First-principles data

aqueous-phase [Y(C2HO4)(H2O)6]2+, square antiprismatic, singlet, ligand bound by 2 carboxyl O, protonated at carboxyl O; ligand, in any protonation state: oxalate
functional: B3LYP-D4/C-PCM with no outer waters
Y–O(carboxy) bond length, shortest: 2.336 Å
maximum bond length d(Y–O) to the ligand's carboxyl oxygen: 2.467 Å
shortest bond distance between yttrium and an aqua ligand: 2.383 Å
maximum Y–O(water) bond length: 2.412 Å